First-principles data

PET-OMat-S (machine-learned potential) run on Co2Pt2Ni3 in R-3m, -2.4% uniaxial strain along [1-100] finished: volume per atom = 12.4 Å3/atom